{"formula": "Pm-3m RuAl(100) on Pnma Mg2SiO4(100)", "xc": "r2SCAN+rVV10", "remark": "this method failed a lab check: work of separation", "work of interfacial separation [J m⁻²]": 1.77}
{"formula": "MgS (100)/AlSb (110)", "xc": "r2SCAN+rVV10", "work of interfacial separation [J m⁻²]": 0.25, "shortest interatomic distance across the interface [angstrom]": 2.44, "interfacial dipole energy [eV]": -0.65}
{"formula": "monolayer GaS/Ga (010)", "xc": "r2SCAN+rVV10 with HSE06 band edges", "remark": "this method failed a lab check: a barrier's change between two contacts, against spectra", "electron Schottky barrier [eV]": 0.864, "hole Schottky barrier [eV]": 2.41}
{"formula": "Cu2HgSiSe4 (010)/Mg2Ge (111)", "xc": "r2SCAN+rVV10", "work of interfacial separation [J m⁻²]": 0.62, "shortest interatomic distance across the interface [angstrom]": 2.25, "interfacial dipole energy [eV]": 1.03}
{"formula": "CdTe (110)/RuAl interface", "xc": "r2SCAN with HSE06 band edges", "remark": "this method failed a lab check: a barrier's change between two contacts on one III–V crystal; this method failed a lab check: a barrier's change between two nitrides or other such compounds on Si or Ge", "electron Schottky barrier [eV]": 0.35, "hole Schottky barrier [eV]": 0.90}
{"formula": "GeSb2Te4 (0001)/c-BN (110)", "xc": "r2SCAN+rVV10", "work of interfacial separation [J m⁻²]": 0.36, "shortest interatomic distance across the interface [angstrom]": 3.36, "interfacial dipole energy [eV]": -0.17}
{"formula": "monolayer arsenene/Td-WTe2", "xc": "r2SCAN+rVV10", "unrelaxed W_sep [J m⁻²]": 0.265, "vertical distance between the monolayer and the surface [angstrom]": 3.24, "work function Φ of the contact [eV]": 4.711, "vacuum level change (sheet-covered minus bare surface) [eV]": 0.060}
{"formula": "Fm-3m PrH2(110) on P4/nmm SnO(001)", "xc": "r2SCAN+rVV10 with HSE06 band edges", "remark": "this method failed a lab check: a barrier's change between two metals on one substrate; 4f levels left out", "electron Schottky barrier [eV]": -0.34, "hole Schottky barrier [eV]": 0.58}